Computed values

| formula | space group | case | functional | result |
|---|---|---|---|---|
| In₂BiSe | R-3m | - | rev-vdW-DF2 | formation energy -0.2 eV/atom |
| Sc₂PN | P4/mmm | pressurized to 1.5 GPa | HSE12 | density of states within about 0.2 eV of the Fermi level 0.029 states/eV per atom |
| Cu₂ZnHfSe₄ | I-42m | - | HSE | calculated band gap 2.0 eV |
| Fr₂Li₂ZnCuPo₄ | C222 | - | GGA-PBEsol | formation energy -0.5 eV/atom |
| MnCo2In | Fm-3m | - | GGA-PBEsol | volume 13 Å³/atom |
| Ga₂PBi | P3m1 | - | r²SCAN | volume 26 Å³/atom |
| CaInCrF6 | P312 | - | GGA-PBEsol | hole mass (harmonic mean over directions) 2.739 m_e; shear modulus (Hill average) 10.03 GPa; Young's modulus (Hill average) 27.28 GPa; elastic constant C11 65.22 GPa; elastic constant C12 45.03 GPa; elastic constant C13 21.87 GPa |
| PtNiCoAl₃ | P4mm | - | r2SCAN-L | calculated band gap 0.0 eV |